Simulation summary

4H-SiC, Sr incorporated on the Si sublattice, defects of charge -2 on quasi-cubic Si sites of the 4H lattice, mean over crystal directions, ignoring scattering by free carriers by r2SCAN + T-matrix and Boltzmann transport (remark: this method missed its lab check on dopants that give free carriers; the defect's scattering is probably a little low; may not be converged in the phonon mesh) → n_defect for a 10% reduction in κL at 300 K 1.8e+18 cm^-3, n_defect for a 50% reduction in κL at 300 K 3.7e+19 cm^-3